{"formula": "Ca3CuN2S", "sg": "P4/mmm, #123", "xc": "r2SCAN+rVV10", "density of states N(E) averaged over approximately E_F ± 0.4 eV [states/eV per atom]": 0.296, "spin polarization near the Fermi level [%]": -72.25, "maximum atom-resolved spin moment [Bohr magnetons]": 0.312}
{"formula": "cubic copper chromite", "case": "neutral Cr_Cu center, 28 atoms per supercell", "xc": "PBEsol", "density of states N(E) averaged over approximately E_F ± 0.4 eV [states/eV per atom]": 0.486, "spin polarization near the Fermi level [%]": 96.36, "net spin magnetisation per cell [Bohr magnetons]": 25, "maximum atom-resolved spin moment [Bohr magnetons]": 2.556}
{"formula": "RuWO5", "sg": "Amm2, #38", "case": "S_O center (next to 2 Ru and 1 W), 1 out of 20", "xc": "AM05", "remark": "doubtful: the cells may differ in a second way, such as a distortion that only some of them made, so their differences needn't come from the stated change", "density of states N(E) averaged over approximately E_F ± 0.4 eV [states/eV per atom]": 0.244}
{"formula": "Sc5Sb4Se", "sg": "Immm", "case": "neutral Sc interstitial, 30-atom cell", "xc": "r2SCAN+SOC", "density of states N(E) averaged over approximately E_F ± 0.4 eV [states/eV per atom]": 0.471}